{"compound": "MgCuP", "space_group": "P-62m", "system": "(10-10) surface, 5.4 Å film", "method": "DFT-PBEsol", "remark": "doubtful", "density of states N(E) averaged over approximately EF ± 0.2 eV [states/eV per atom]": 0.325}
{"compound": "Mn1 Ni5(100) surface", "space_group": "Cmmm", "system": "d_slab = 7.0 Å", "method": "MEAM (force field)", "surface energy [J m⁻²]": 1.9}
{"compound": "C4 Cu4 N4 S2 Se1 Te1", "space_group": "Cm", "method": "MACE-MPA-0 (machine-learned potential)", "arithmetic mean of the Voigt and Reuss shear moduli [GPa]": 8.40, "modulus of elasticity (Hill average) [GPa]": 23.38, "maximum zone-centre vibrational frequency of the computational cell [1/cm]": 2256, "mixing enthalpy with respect to Pm Cu2C2N2SeS and Pm Cu2C2N2TeS [meV/atom]": 2.901, "Poisson's ratio (Voigt–Reuss–Hill average)": 0.391, "longitudinal acoustic velocity (polycrystalline average) [km s⁻¹]": 3.771}
{"compound": "rock salt YN", "space_group": "Fm-3m", "system": "indium dopant on an yttrium site, 1-in-16 replacement", "method": "DFT (r2SCAN)", "length of lattice vector a [Å]": 4.883, "average bond length at the dopant site (6 nearest neighbors) [Å]": 2.463, "volume change per atom [%]": -0.787}
{"compound": "beta-SeO2", "system": "chromium dopant on a selenium site (site 2 of 2), 1-in-8 replacement", "method": "r2SCAN+rVV10", "remark": "doubtful", "substitution energy [eV]": -2.5}
{"compound": "K2 Na1 O4 Sb1(100) surface", "space_group": "I-4", "system": "d_slab = 15.3 Å", "method": "DFT-PBEsol", "electron affinity (EA) [eV]": 3.6}
{"compound": "Al4 B7 Ga1 P12", "space_group": "P3m1", "system": "middle one of the dopant pairs", "method": "DFT (r2SCAN)", "remark": "doubtful: the reference from which the result counts may be unsound", "pairwise interaction energy ΔE_int (positive = repulsive) [eV]": -0.522}
{"compound": "CuTi4InSe8", "space_group": "I-4m2", "system": "neutral Cu-on-Se antisite (next to 1 Cu and 3 Ti), 28-atom cell, from the pure elements", "method": "WC", "remark": "doubtful: it includes the strain energy of another functional's geometry", "ΔEf [eV]": 4.2}